Computed values

formula & space group & functional & result \\
\hline
Ba3YPtRuO9 & C2/m & DFT-r2SCAN & average second-order on-site IFC of Ba atoms 76 N/m; average second-order on-site IFC of Y atoms 270 N/m; average second-order on-site IFC of Pt atoms 679 N/m; average second-order on-site IFC of Ru atoms 568 N/m; average second-order on-site IFC of O atoms 180 N/m \\
SrGe(PO4)2 & C2/c & DFT-r2SCAN & average second-order on-site IFC of Sr atoms 93 N/m; average second-order on-site IFC of Ge atoms 459 N/m; average second-order on-site IFC of P atoms 1032 N/m; average second-order on-site IFC of O atoms 368 N/m \\
monoclinic plutonium(IV) selenite & P21/c & DFT-r2SCAN & average second-order on-site IFC of Pu atoms 280 N/m; average second-order on-site IFC of Se atoms 514 N/m; average second-order on-site IFC of O atoms 214 N/m \\
Nb2Ir2InSb & I-42d & DFT-r2SCAN & average second-order on-site IFC of Nb atoms 215 N/m; average second-order on-site IFC of Ir atoms 250 N/m; average second-order on-site IFC of In atoms 175 N/m; average second-order on-site IFC of Sb atoms 217 N/m \\
SiO2 & C222 & DFT-r2SCAN & average second-order on-site IFC of Si atoms 800 N/m; average second-order on-site IFC of O atoms 422 N/m \\
Ca3RuO6 & P21/c & DFT-r2SCAN & average second-order on-site IFC of Ca atoms 123 N/m; average second-order on-site IFC of Ru atoms 584 N/m; average second-order on-site IFC of O atoms 166 N/m \\
Sr3EuRhO6 & R-3c & DFT-r2SCAN & average second-order on-site IFC of Sr atoms 113 N/m; average second-order on-site IFC of Eu atoms 256 N/m; average second-order on-site IFC of Rh atoms 471 N/m; average second-order on-site IFC of O atoms 144 N/m \\
Ba2HfSnO6 & Fm-3m & DFT-r2SCAN & average second-order on-site IFC of Ba atoms 106 N/m; average second-order on-site IFC of Hf atoms 372 N/m; average second-order on-site IFC of Sn atoms 416 N/m; average second-order on-site IFC of O atoms 174 N/m \\
UVO5 & Pbcm & r2SCAN+U & average second-order on-site IFC of U atoms 411 N/m; average second-order on-site IFC of V atoms 562 N/m; average second-order on-site IFC of O atoms 201 N/m \\
orthorhombic Nb5B6 & Cmmm & DFT-r2SCAN & average second-order on-site IFC of Nb atoms 318 N/m; average second-order on-site IFC of B atoms 215 N/m \\
triclinic AgOF & P-1 & DFT-r2SCAN & average second-order on-site IFC of Ag atoms 71 N/m; average second-order on-site IFC of O atoms 325 N/m; average second-order on-site IFC of F atoms 47 N/m \\
rhombohedral BaZnSe2O8 & R-3 & DFT-r2SCAN & average second-order on-site IFC of Ba atoms 65 N/m; average second-order on-site IFC of Zn atoms 124 N/m; average second-order on-site IFC of Se atoms 938 N/m; average second-order on-site IFC of O atoms 258 N/m \\
monoclinic gadolinium hafnate & C2/m & DFT-r2SCAN & average second-order on-site IFC of Gd atoms 236 N/m; average second-order on-site IFC of Hf atoms 500 N/m; average second-order on-site IFC of O atoms 202 N/m \\
RuGa3 & P42/mnm & DFT-r2SCAN & average second-order on-site IFC of Ru atoms 299 N/m; average second-order on-site IFC of Ga atoms 122 N/m \\
monoclinic lanthanum oxycarbonate & C2/c & DFT-r2SCAN & average second-order on-site IFC of La atoms 199 N/m; average second-order on-site IFC of C atoms 889 N/m; average second-order on-site IFC of O atoms 280 N/m \\
orthorhombic CrAsSe3 & Pnma & r2SCAN+rVV10 & average second-order on-site IFC of Cr atoms 174 N/m; average second-order on-site IFC of As atoms 115 N/m; average second-order on-site IFC of Se atoms 120 N/m \\
K2HgCl4·H2O & Pbam & DFT-r2SCAN & average second-order on-site IFC of K atoms 30 N/m; average second-order on-site IFC of Hg atoms 104 N/m; average second-order on-site IFC of O atoms 551 N/m; average second-order on-site IFC of H atoms 274 N/m; average second-order on-site IFC of Cl atoms 49 N/m \\
tetragonal holmium chromate & I4122 & r2SCAN+U & average second-order on-site IFC of Ho atoms 207 N/m; average second-order on-site IFC of Cr atoms 735 N/m; average second-order on-site IFC of O atoms 235 N/m \\
orthorhombic BaNa4Cl6 & Cmcm & r2SCAN+rVV10 & average second-order on-site IFC of Na atoms 38 N/m; average second-order on-site IFC of Ba atoms 83 N/m; average second-order on-site IFC of Cl atoms 47 N/m \\
triclinic TiZrCa2Si2O10 & P-1 & DFT-r2SCAN & average second-order on-site IFC of Ca atoms 122 N/m; average second-order on-site IFC of Zr atoms 377 N/m; average second-order on-site IFC of Ti atoms 350 N/m; average second-order on-site IFC of Si atoms 702 N/m; average second-order on-site IFC of O atoms 269 N/m \\
rhombohedral VGaSc2O6 & R3 & r2SCAN+U & average second-order on-site IFC of Sc atoms 248 N/m; average second-order on-site IFC of Ga atoms 243 N/m; average second-order on-site IFC of V atoms 308 N/m; average second-order on-site IFC of O atoms 197 N/m \\
triclinic Cu3AgF7 & P-1 & DFT-r2SCAN & average second-order on-site IFC of Ag atoms 67 N/m; average second-order on-site IFC of Cu atoms 212 N/m; average second-order on-site IFC of F atoms 109 N/m \\
trigonal V2SrF6 & P-31m & r2SCAN+U & average second-order on-site IFC of Sr atoms 125 N/m; average second-order on-site IFC of V atoms 256 N/m; average second-order on-site IFC of F atoms 104 N/m \\
orthorhombic Sr6CoC2N7 & P21212 & DFT-r2SCAN & average second-order on-site IFC of Sr atoms 103 N/m; average second-order on-site IFC of Co atoms 220 N/m; average second-order on-site IFC of C atoms 850 N/m; average second-order on-site IFC of N atoms 318 N/m \\